{"compound": "hexagonal Li₂₅CaBi₉", "space_group": "P6₃/mcm", "method": "r2SCAN+rVV10", "density [g/cc]": 4.66, "energy relative to competing phases [meV atom⁻¹]": 22, "E_coh per atom [eV per atom]": 2.50}
{"compound": "triclinic LiCa₂Mn₂Si₅O₁₄(OH)", "space_group": "P1̄", "method": "r2SCAN+U", "density [g/cc]": 3.25, "energy relative to competing phases [meV atom⁻¹]": -8, "expt.": "density 3.32 g/cm³ (lithiomarsturite, measured specific gravity, natural sample)"}
{"compound": "rhombohedral CaNiO₂", "space_group": "R3̄m", "method": "r2SCAN+U", "density [g/cc]": 4.88, "energy relative to competing phases [meV atom⁻¹]": 57}
{"compound": "TiW3Fe4", "space_group": "Im-3m", "method": "r2SCAN", "density [g/cc]": 12.58, "energy relative to competing phases [meV atom⁻¹]": 225, "E_coh per atom [eV per atom]": 5.76, "electronic DOS g(EF) [per eV per atom]": 1.09}